Simulation summary

When Pb2GeF8 in #12 is calculated with PET-MAD-S 1.6 (machine-learned potential), the volume is 16 Å³/atom.